DFT results

crystal & system & method & energy of mixing from MoSSe and MoTeSe as such sheets [meV/atom] \\
\hline
ordered MoTe0.5S0.5Se & sheet & Stillinger-Weber (force field) & 22.05 \\